Relaxed structures from a DFT study of interstitial O near the interface of Al2O3 on Ga-terminated GaAs(001)

They can include metastable forms and reference structures, such as a clean host or a free molecule. Learned potentials proposed many of the starting structures, and made any amorphous part.

A periodic cell (Al56As48Ga56H2O96, charge -2), relaxed in r2SCAN:
258
Lattice="11.3358 0 0 0 11.3358 0 -0.0466 0.1965 31.2178" pbc="T T T"
Ga 8.056 2.907 0.02
Ga 5.697 5.389 0.14
Ga 8.561 8.692 0.146
O 1.759 4.162 0.258
Ga 2.515 8.82 0.252
Ga 0.046 11.25 0.322
Ga 5.24 0.497 0.496
Ga 2.823 2.933 1.007
As 9.706 4.292 1.402
As 6.912 7.241 1.373
As 1.187 7.143 1.455
As 4.046 10.09 1.702
As 9.808 10.058 1.73
As 6.949 1.603 1.764
As 1.268 1.361 1.903
As 4.359 4.465 1.942
Ga 8.345 5.769 2.864
Ga 11.159 2.995 2.983
Ga 2.658 5.877 2.998
Ga 11.242 8.545 3.026
Ga 5.554 8.618 2.953
Ga 8.392 0.13 3.119
Ga 2.732 0.046 3.282
Ga 5.678 2.987 3.313
As 1.304 4.372 4.423
As 9.782 7.138 4.405
As 4.131 7.247 4.446
As 9.806 1.582 4.497
As 6.963 10.003 4.463
As 4.173 1.531 4.594
As 7.093 4.458 4.568
As 1.28 9.94 4.563
Ga 11.23 0.119 5.896
Ga 2.716 2.976 5.92
Ga 5.561 5.831 5.888
Ga 11.233 5.774 5.867
Ga 8.412 8.582 5.863
Ga 5.6 0.093 5.954
Ga 8.451 2.981 5.965
Ga 2.757 8.602 5.955
As 1.326 1.519 7.334
As 7.024 1.538 7.345
As 4.175 4.387 7.314
As 1.327 7.173 7.331
As 6.996 7.205 7.336
As 9.832 10.013 7.3
As 9.874 4.372 7.364
As 4.176 10.022 7.365
Ga 8.455 0.106 8.738
Ga 2.762 0.111 8.772
Ga 11.269 2.936 8.774
Ga 5.591 2.96 8.75
Ga 2.775 5.791 8.751
Ga 8.427 5.779 8.759
Ga 5.607 8.621 8.781
Ga 11.27 8.624 8.75
As 1.378 4.353 10.141
As 4.202 1.522 10.169
As 9.864 1.497 10.19
As 7.023 4.354 10.193
As 4.183 7.21 10.191
As 9.851 7.203 10.163
As 1.364 10.019 10.207
As 7.057 10.039 10.159
Ga 11.317 5.79 11.542
Ga 5.657 0.11 11.583
Ga 11.303 0.115 11.647
Ga 2.773 2.941 11.568
Ga 8.425 2.888 11.618
Ga 5.623 5.811 11.609
Ga 8.455 8.626 11.604
Ga 2.791 8.614 11.674
As 9.929 4.327 12.909
As 4.176 4.364 12.948
As 1.41 1.548 13.039
As 1.358 7.141 13.046
As 7.016 7.268 13.033
As 9.907 9.986 13.045
As 4.288 10.052 13.026
As 7.024 1.474 13.089
Ga 8.531 5.779 14.237
Ga 2.929 0.182 14.434
Ga -0.017 3 14.441
Ga 5.531 2.97 14.404
Ga 2.824 5.728 14.465
Ga 0.017 8.609 14.511
Ga 8.468 11.324 14.5
Ga 5.579 8.623 14.6
As 7.047 4.459 15.568
As 9.925 1.493 15.79
As 9.884 7.051 15.819
As 1.661 9.966 15.773
As 4.049 7.219 15.911
As 4.176 1.66 15.981
As 1.41 4.318 15.96
As 7.125 9.962 16.087
Ga 8.286 2.908 16.885
Ga 0.307 0.2 16.953
Ga 5.67 5.835 17.053
Ga 5.875 0.422 17.247
Ga 0.227 5.983 17.341
Ga 8.247 8.012 17.36
Ga 2.446 2.731 17.638
Ga 2.705 8.618 17.809
O 7.061 1.806 17.865
O 0.983 7.678 17.898
H 5.073 4.734 17.98
O 6.722 7.139 17.975
O 1.372 1.227 18.169
O 8.796 3.7 18.428
O 11.288 10.378 18.368
O 4.366 8.373 18.682
O 4.829 11.281 18.678
O 9.502 7.981 18.827
Al 11.168 8.692 18.8
O -0.015 5.131 18.946
O 2.902 3.892 19.013
O 2.442 9.969 19.273
Al 7.592 2.429 19.519
Al 5.859 7.643 19.596
Al 1.192 11.282 19.561
Al 10.073 3.906 19.692
Al 4.199 9.73 19.88
Al 5.259 0.792 20.132
O 6.451 3.763 20.102
Al 4.463 4.016 20.131
Al 1.463 4.769 20.182
O 5.055 5.959 20.23
O 6.209 9.388 20.231
O 6.976 0.779 20.292
O 9.168 2.344 20.34
O 0.395 3.189 20.322
O 2.03 6.597 20.358
O 7.373 6.984 20.453
O 0.136 8.649 20.545
Al 8.939 7.715 20.558
O 10.909 11.337 20.638
O 4.398 2.227 20.705
O 9.043 4.965 20.812
Al 7.178 5.269 20.812
O 1.897 0.883 20.993
O 8.855 9.412 21.003
Al 3.621 6.556 21.202
O 4.188 8.306 21.237
Al 7.389 10.463 21.175
O 4.324 11.035 21.188
Al 9.738 1.1 21.345
O 3.21 4.608 21.323
Al 0.654 7.095 21.418
Al 10.519 9.851 21.516
Al 0.926 2.211 21.651
O 0.372 5.294 21.661
Al 3.421 1.181 21.841
O 10.019 7.153 21.901
O 8.557 0.212 22.226
Al 10.028 5.303 22.329
O 10.813 1.791 22.579
O 6.872 5.217 22.578
Al 5.133 9.081 22.558
O 2.133 2.775 22.813
O 6.54 10.263 22.846
O 3.389 6.396 23.01
O 1.042 7.724 23.045
O 6.66 2.08 23.14
Al 3.128 4.498 23.133
O 9.109 3.818 23.2
O 10.983 9.948 23.174
O 6.216 7.821 23.282
Al 7.331 3.684 23.35
O 3.973 0.891 23.501
Al 7.49 0.384 23.689
O 3.716 9.327 23.672
O 4.609 3.794 23.791
Al 10.649 7.737 23.782
Al 9.885 2.414 23.929
Al 2.644 7.788 23.858
O 10.495 5.922 24
Al 6.441 6.21 24.059
O 9.026 8.465 24.084
Al 5.201 2.014 24.2
O 1.515 0.766 24.337
Al 7.257 8.811 24.428
Al 0.421 10.751 24.489
Al 3.088 10.915 24.485
Al 1.53 2.626 24.605
O 2.049 4.437 24.61
O 8.739 1.384 24.667
O 11.122 3.139 24.922
O 6.93 4.324 24.941
O 6.238 0.588 25.1
O 1.775 9.757 25.078
O 8.066 10.415 25.162
Al 10.714 4.856 25.344
O 5.155 6.143 25.287
O 7.457 7.066 25.387
O 2.244 7.159 25.549
O 11.031 8.243 25.544
Al 9.527 9.391 25.552
O 5.904 8.984 25.735
O 4.821 2.608 25.837
Al 5.026 4.395 25.77
O 10.634 10.812 25.86
O 3.865 11.383 26.028
Al 2.104 5.433 26.073
Al 7.791 0.767 26.204
Al 1.309 8.513 26.237
O 9.212 5.121 26.295
O 1.998 2.321 26.408
Al 5.517 10.584 26.359
Al 7.692 4.117 26.542
Al 5.843 7.316 26.518
Al 3.659 1.702 26.672
O 0.446 5.191 26.724
O 7.955 2.438 26.84
Al 8.558 6.973 26.843
O 3.552 4.792 26.85
O 8.863 8.776 27.091
O 6.128 4.453 27.329
O 4.394 7.279 27.608
Al 10.55 11.065 27.589
O 6.628 11.429 27.584
Al 0.835 2.285 27.767
O 2.002 9.068 27.801
O 9.047 0.533 27.879
O 10.604 3.048 27.943
O 7.09 6.746 27.87
O 4.733 9.88 27.915
O 0.689 0.544 28.094
Al 10.259 5.047 28.076
O 9.84 6.798 28.092
O 4.251 1.661 28.319
Al 8.937 2.475 28.314
Al 3.921 5.729 28.33
Al 3.642 8.621 28.42
O 8.49 4.314 28.488
O 10.948 9.669 28.557
Al 6.825 5.174 28.823
Al 9.617 8.487 28.776
Al 4.753 11.323 28.835
O 2.36 5.763 28.991
Al 1.361 10.35 28.973
O 1.791 2.869 29.157
Al 7.631 11.39 29.15
O 2.947 11.278 29.43
Al 3.037 1.71 29.604
O 5.166 5.578 29.57
O 11.11 5.117 29.69
O 8.341 9.781 29.705
O 8.193 1.829 29.827
Al 1.464 4.578 29.809
O 3.484 8.469 30.115
O 5.971 11.437 30.108
H 10.709 0.974 30.415
O 9.734 7.729 30.517
O 7.079 4.585 30.621
O 1.081 10.115 30.754
O 3.889 1.999 31.1
Ga 10.7 6.227 31.158

A periodic cell (Al56As48Ga56H2O96), relaxed in r2SCAN:
258
Lattice="11.3358 0 0 0 11.3358 0 -0.0466 0.1965 31.2178" pbc="T T T"
Ga 8.67 8.707 0.173
Ga 2.592 8.816 0.227
Ga 8.177 2.75 0.263
O 1.772 4.1 0.269
Ga 5.801 5.506 0.312
Ga 0.142 11.239 0.31
Ga 5.287 0.47 0.529
Ga 2.878 2.906 1.021
As 9.826 4.298 1.385
As 1.278 7.157 1.485
As 7.066 7.267 1.484
As 4.105 10.051 1.717
As 9.9 10.066 1.748
As 1.335 1.329 1.917
As 6.986 1.473 1.891
As 4.39 4.453 1.966
Ga 8.466 5.742 2.918
Ga 11.221 2.964 2.996
Ga 2.705 5.843 3.047
Ga 5.612 8.601 3.01
Ga 11.303 8.536 3.056
Ga 8.458 0.048 3.211
Ga 5.715 2.973 3.343
Ga 2.785 11.346 3.303
As 9.855 7.125 4.447
As 9.854 1.563 4.52
As 1.334 4.345 4.452
As 4.169 7.225 4.475
As 7.003 9.955 4.535
As 4.208 1.508 4.614
As 7.147 4.438 4.579
As 1.325 9.922 4.592
Ga 11.263 0.096 5.922
Ga 2.741 2.943 5.942
Ga 11.272 5.745 5.906
Ga 5.596 5.8 5.905
Ga 8.446 8.531 5.914
Ga 5.626 0.073 5.986
Ga 8.479 2.951 5.985
Ga 2.786 8.573 5.984
As 4.192 4.362 7.327
As 9.852 9.993 7.322
As 1.342 1.497 7.359
As 7.042 1.52 7.367
As 9.887 4.35 7.385
As 1.349 7.151 7.359
As 7.011 7.168 7.368
As 4.191 10.002 7.387
Ga 2.764 0.08 8.788
Ga 8.458 0.077 8.754
Ga 5.592 2.931 8.764
Ga 11.268 2.906 8.789
Ga 8.429 5.74 8.782
Ga 2.783 5.758 8.766
Ga 5.609 8.592 8.796
Ga 11.275 8.596 8.768
As 4.192 1.498 10.182
As 9.852 1.475 10.205
As 1.367 4.331 10.153
As 7.011 4.327 10.21
As 4.174 7.186 10.204
As 9.838 7.183 10.175
As 1.354 9.996 10.224
As 7.044 10.018 10.174
Ga 11.29 5.761 11.542
Ga 5.63 0.081 11.591
Ga 11.277 0.086 11.649
Ga 2.747 2.906 11.567
Ga 8.398 2.856 11.624
Ga 5.602 5.782 11.612
Ga 8.429 8.598 11.608
Ga 2.769 8.583 11.676
As 4.144 4.334 12.945
As 9.884 4.311 12.913
As 1.369 1.526 13.043
As 1.32 7.118 13.045
As 6.977 7.246 13.04
As 4.25 10.026 13.039
As 9.862 9.971 13.049
As 6.983 1.451 13.099
Ga 8.473 5.75 14.238
Ga 2.872 0.151 14.424
Ga 5.48 2.939 14.402
Ga 11.263 2.976 14.426
Ga 2.766 5.682 14.432
Ga 11.294 8.581 14.487
Ga 8.414 11.304 14.498
Ga 5.541 8.6 14.597
As 6.981 4.436 15.58
As 9.855 1.485 15.786
As 9.816 7.041 15.812
As 1.567 9.958 15.764
As 1.346 4.303 15.939
As 4.001 7.16 15.885
As 4.106 1.631 15.98
As 7.071 9.943 16.099
Ga 8.205 2.878 16.885
Ga 0.199 0.178 16.954
Ga 5.616 5.807 17.065
Ga 5.785 0.383 17.233
Ga 0.144 5.969 17.295
Ga 8.207 8.009 17.359
Ga 2.36 2.698 17.579
Ga 2.637 8.531 17.633
O 6.976 1.764 17.882
O 0.889 7.667 17.886
H 5.021 4.722 18.04
O 6.673 7.138 17.978
O 1.255 1.232 18.167
O 11.117 10.411 18.409
O 8.685 3.679 18.453
O 4.302 8.402 18.608
O 4.734 11.225 18.693
Al 11.101 8.704 18.794
O 11.249 5.068 18.889
O 9.431 7.989 18.868
O 2.817 3.842 18.986
O 2.253 9.972 19.188
Al 7.527 2.409 19.501
Al 1.078 11.297 19.543
Al 5.816 7.651 19.552
Al 10.012 3.879 19.669
Al 3.936 9.733 19.74
Al 5.178 0.741 20.128
O 6.377 3.761 20.075
Al 4.4 3.978 20.055
Al 1.396 4.738 20.076
O 5.004 6.076 20.198
O 1.972 6.549 20.231
O 6.895 0.746 20.311
O 9.107 2.312 20.332
O 0.314 3.174 20.334
O 6.036 9.347 20.422
O 7.35 6.956 20.456
Al 8.916 7.685 20.607
O -0.008 8.588 20.573
O 4.35 2.193 20.694
Al 7.199 5.223 20.744
O 9.041 4.945 20.843
O 10.874 11.271 20.768
O 1.831 0.893 20.974
Al 3.543 6.61 21.079
O 3.754 8.421 21.136
O 8.738 9.371 21.114
Al 7.327 10.507 21.201
O 4.201 10.993 21.2
O 3.188 4.607 21.252
Al 0.687 7.088 21.344
Al 9.717 1.116 21.364
O 0.341 5.326 21.581
Al 10.41 9.789 21.602
Al 0.876 2.217 21.651
Al 3.329 1.232 21.852
O 9.922 7.152 22.084
O 8.545 0.237 22.24
Al 4.849 9.419 22.16
Al 10.055 5.288 22.363
O 6.801 5.173 22.508
O 10.766 1.829 22.618
O 2.155 2.744 22.77
O 6.375 10.458 22.81
O 3.479 6.39 22.922
O 5.807 8.069 22.937
Al 3.114 4.504 23.031
O 1.132 7.718 22.962
O 6.748 2.13 23.24
O 9.111 3.879 23.311
O 10.785 9.686 23.337
O 3.982 0.931 23.492
Al 7.343 3.776 23.483
Al 6.171 6.487 23.482
O 3.629 9.458 23.582
O 4.627 3.82 23.697
Al 2.748 7.828 23.73
Al 7.608 0.422 23.766
Al 10.831 7.605 23.789
Al 9.892 2.453 24.018
O 10.776 5.804 23.998
O 7.78 7.545 23.992
Al 6.85 9.131 24.002
Al 5.223 2.022 24.136
O 1.484 0.734 24.265
O 2.103 4.433 24.546
O 8.222 10.127 24.519
Al 0.386 10.707 24.489
Al 3.07 10.948 24.503
Al 1.589 2.599 24.594
O 9.03 7.619 24.739
O 8.775 1.413 24.837
O 11.203 3.089 24.978
O 5.338 6.268 24.997
O 6.902 4.296 25.097
O 1.75 9.808 25.143
O 6.43 0.526 25.209
Al 5.062 4.432 25.411
Al 10.918 4.813 25.401
O 2.354 7.213 25.441
Al 9.489 9.41 25.486
O 11.056 8.189 25.553
O 5.976 9.028 25.599
O 4.926 2.634 25.769
O 10.566 10.818 25.809
Al 2.285 5.48 25.985
O 3.958 11.416 25.996
Al 1.379 8.492 26.233
O 9.441 5.164 26.348
Al 5.851 7.371 26.301
Al 7.736 1.192 26.399
O 2.103 2.34 26.371
Al 5.611 10.615 26.381
O 3.808 4.919 26.612
Al 9.017 7.07 26.611
Al 3.772 1.745 26.664
Al 7.644 4.591 26.697
O 0.676 5.248 26.735
O 7.356 6.546 26.761
O 7.957 2.818 27.019
O 8.895 8.877 27.07
Al 10.553 11.137 27.539
O 6.676 0.203 27.642
O 4.637 7.252 27.564
O 9.081 0.715 27.805
Al 0.913 2.322 27.754
O 6.097 4.564 27.767
O 2.106 8.992 27.792
O 4.849 9.861 27.884
O 0.732 0.575 27.992
O 10.71 3.176 27.983
Al 10.455 5.163 28.125
O 9.996 6.92 28.066
Al 4.546 5.555 28.244
O 4.355 1.676 28.305
Al 9.043 2.65 28.412
Al 3.777 8.548 28.408
O 11.014 9.733 28.482
O 8.662 4.525 28.747
Al 9.682 8.58 28.792
Al 4.841 11.317 28.829
Al 1.432 10.355 28.912
O 1.87 2.835 29.143
O 3.083 5.356 29.111
Al 7.705 11.475 29.221
Al 6.98 4.858 29.283
O 3.019 11.275 29.34
Al 3.126 1.703 29.59
O 0.145 5.346 29.603
O 5.72 6.044 29.715
O 8.446 9.848 29.704
Al 1.759 4.574 29.81
O 8.303 1.866 29.876
O 3.564 8.451 30.092
O 6.038 11.444 30.128
H 10.797 0.938 30.382
O 9.816 7.752 30.493
O 1.165 10.108 30.696
O 6.908 4.219 30.915
O 3.944 1.957 31.105
Ga 10.887 6.271 31.151

A periodic cell (Al56As48Ga56H2O96), relaxed in r2SCAN:
258
Lattice="11.3358 0 0 0 11.3358 0 -0.0466 0.1965 31.2178" pbc="T T T"
Ga 8.65 8.698 0.177
Ga 2.537 8.824 0.247
Ga 8.143 2.738 0.266
O 1.699 4.076 0.292
Ga 5.771 5.51 0.335
Ga 0.11 11.262 0.321
Ga 5.252 0.473 0.506
Ga 2.851 2.903 1.009
As 9.799 4.287 1.389
As 1.245 7.149 1.49
As 7.049 7.266 1.494
As 4.085 10.052 1.708
As 9.876 10.067 1.748
As 1.324 1.326 1.926
As 6.952 1.459 1.887
As 4.356 4.447 1.97
Ga 8.448 5.738 2.922
Ga 11.211 2.966 2.995
Ga 5.597 8.608 3.009
Ga 2.683 5.846 3.052
Ga 11.28 8.537 3.058
Ga 8.437 0.047 3.211
Ga 5.692 2.969 3.339
Ga 2.775 11.342 3.306
As 9.839 7.123 4.449
As 9.841 1.564 4.514
As 1.319 4.347 4.456
As 4.157 7.228 4.472
As 6.989 9.957 4.538
As 4.195 1.506 4.617
As 7.129 4.433 4.576
As 1.313 9.92 4.591
Ga 11.255 0.1 5.917
Ga 2.733 2.947 5.942
Ga 5.589 5.804 5.9
Ga 11.264 5.751 5.908
Ga 8.438 8.534 5.914
Ga 5.619 0.078 5.989
Ga 8.472 2.954 5.981
Ga 2.779 8.577 5.984
As 4.189 4.366 7.323
As 9.85 9.996 7.317
As 1.337 1.5 7.355
As 7.041 1.524 7.366
As 9.882 4.353 7.383
As 1.347 7.155 7.358
As 7.006 7.17 7.365
As 4.188 10.005 7.386
Ga 8.463 0.083 8.749
Ga 2.766 0.089 8.785
Ga 5.596 2.941 8.76
Ga 11.271 2.914 8.785
Ga 8.431 5.748 8.779
Ga 2.788 5.765 8.763
Ga 5.611 8.598 8.792
Ga 11.278 8.605 8.764
As 1.374 4.338 10.148
As 4.198 1.508 10.177
As 9.86 1.48 10.2
As 7.016 4.334 10.207
As 4.182 7.192 10.201
As 9.845 7.189 10.169
As 1.361 10.005 10.219
As 7.052 10.023 10.167
Ga 11.303 5.773 11.536
Ga 5.645 0.093 11.58
Ga 11.292 0.098 11.645
Ga 2.759 2.921 11.564
Ga 8.412 2.867 11.615
Ga 5.613 5.792 11.611
Ga 8.443 8.608 11.601
Ga 2.782 8.594 11.668
As 4.156 4.348 12.947
As 9.904 4.318 12.905
As 1.386 1.541 13.04
As 1.337 7.13 13.037
As 6.997 7.253 13.034
As 4.268 10.039 13.026
As 9.883 9.978 13.04
As 7.001 1.463 13.087
Ga 8.499 5.759 14.23
Ga 2.899 0.169 14.412
Ga 5.503 2.952 14.393
Ga 11.285 2.994 14.425
Ga 2.783 5.704 14.436
Ga -0.018 8.591 14.483
Ga 8.443 11.322 14.479
Ga 5.563 8.616 14.58
As 7.008 4.443 15.571
As 1.598 9.977 15.749
As 9.879 1.499 15.779
As 9.856 7.036 15.803
As 1.37 4.319 15.947
As 4.028 7.187 15.878
As 4.139 1.642 15.972
As 7.101 9.961 16.071
Ga 0.244 0.211 16.937
Ga 8.232 2.889 16.884
Ga 5.648 5.828 17.041
Ga 5.828 0.397 17.217
Ga 0.181 5.979 17.324
Ga 8.237 8.031 17.312
Ga 2.41 2.723 17.574
Ga 2.687 8.578 17.636
O 7 1.781 17.889
O 6.7 7.17 17.939
O 0.939 7.687 17.861
H 5.057 4.766 18.04
O 1.308 1.256 18.155
O 8.728 3.681 18.45
O 11.18 10.439 18.39
O 4.347 8.408 18.625
O 4.817 11.224 18.689
O 9.482 8.025 18.813
Al 11.157 8.732 18.763
O 11.269 5.092 18.933
O 2.859 3.866 18.984
O 2.332 10.011 19.166
Al 7.561 2.433 19.501
Al 5.86 7.63 19.535
Al 1.131 11.319 19.523
Al 10.049 3.856 19.673
Al 4.008 9.756 19.761
Al 5.25 0.767 20.112
O 6.408 3.786 20.08
Al 4.424 4.026 20.068
Al 1.423 4.723 20.111
O 4.968 6.092 20.211
O 1.911 6.572 20.229
O 6.959 0.737 20.33
O 9.135 2.304 20.324
O 0.356 3.148 20.323
O 7.402 6.911 20.383
Al 8.935 7.705 20.519
O 0.097 8.662 20.525
O 6.111 9.296 20.46
O 4.387 2.215 20.679
O 10.907 11.338 20.733
Al 7.263 5.206 20.814
O 9.071 4.874 20.87
O 1.877 0.885 20.992
Al 3.49 6.7 21.004
O 3.814 8.461 21.134
O 8.809 9.384 21.066
O 3.135 4.652 21.242
Al 7.379 10.482 21.221
O 4.305 11.002 21.182
Al 0.594 7.063 21.328
Al 9.727 1.126 21.379
Al 10.488 9.824 21.52
Al 0.9 2.201 21.663
O 0.411 5.245 21.687
Al 3.408 1.186 21.808
O 10.054 7.1 21.849
Al 5.008 9.299 22.21
O 8.581 0.224 22.279
Al 10.054 5.26 22.362
O 6.77 5.23 22.529
O 10.77 1.854 22.632
O 2.161 2.767 22.802
O 3.552 6.551 22.882
O 1.117 7.696 22.942
O 6.493 10.325 22.866
Al 2.971 4.503 23
O 5.977 7.898 23.022
O 10.852 9.764 23.247
O 6.681 2.149 23.259
O 9.036 3.884 23.343
Al 5.391 6.2 23.316
O 3.997 0.868 23.45
Al 7.244 3.83 23.528
O 4.622 4.38 23.602
O 3.713 9.438 23.58
Al 10.812 7.672 23.742
Al 7.638 0.347 23.794
Al 2.69 7.926 23.758
Al 9.839 2.47 24.013
O 10.602 5.896 24.007
O 9.009 8.189 23.97
Al 7.022 8.901 24.119
O 1.501 0.745 24.288
Al 5.322 1.69 24.26
O 2.032 4.47 24.543
Al 0.392 10.729 24.452
Al 3.078 10.922 24.454
Al 1.533 2.625 24.613
O 8.758 1.401 24.846
O 8.112 10.232 24.793
O 8.163 7.371 24.892
O 11.144 3.138 24.961
O 1.75 9.733 25.016
O 5.269 6.296 25.076
O 6.36 0.561 25.218
O 6.777 4.221 25.177
Al 4.955 4.475 25.394
Al 10.796 4.858 25.39
O 2.299 7.209 25.435
O 4.616 2.677 25.511
O 10.993 8.189 25.515
Al 9.491 9.4 25.485
O 5.965 8.974 25.634
O 10.606 10.793 25.806
Al 2.208 5.487 26.002
O 3.941 11.409 25.958
Al 1.314 8.492 26.204
Al 7.773 1.116 26.413
O 2 2.344 26.389
O 9.328 5.141 26.365
Al 5.788 7.342 26.36
Al 5.592 10.552 26.386
Al 3.671 1.745 26.612
O 3.714 4.892 26.651
O 0.578 5.274 26.717
Al 8.84 7.031 26.659
Al 7.532 4.518 26.756
O 7.895 2.749 27.044
O 7.216 6.466 26.983
O 8.88 8.843 27.06
Al 10.537 11.104 27.54
O 4.545 7.224 27.601
O 6.669 11.473 27.615
O 2.051 9.023 27.746
O 9.065 0.673 27.804
Al 0.844 2.31 27.782
O 5.986 4.447 27.849
O 4.786 9.847 27.873
O 0.693 0.561 28.018
O 10.648 3.164 27.997
Al 10.382 5.146 28.124
O 9.902 6.887 28.075
O 4.315 1.67 28.231
Al 4.477 5.521 28.279
Al 8.986 2.631 28.433
Al 3.702 8.54 28.396
O 10.982 9.706 28.493
O 8.588 4.483 28.759
Al 9.649 8.551 28.789
Al 4.787 11.31 28.804
Al 1.4 10.354 28.925
O 1.822 2.83 29.15
O 3.03 5.339 29.17
Al 7.667 11.44 29.218
Al 6.914 4.848 29.307
O 2.989 11.294 29.331
Al 3.111 1.724 29.556
O 0.085 5.329 29.601
O 5.669 6.045 29.741
O 8.406 9.82 29.702
Al 1.692 4.559 29.833
O 8.263 1.827 29.885
O 3.458 8.476 30.072
O 5.989 11.442 30.096
H 10.76 0.97 30.404
O 9.797 7.745 30.501
O 1.129 10.132 30.707
O 6.879 4.221 30.945
O 3.93 1.977 31.071
Ga 10.847 6.258 31.157
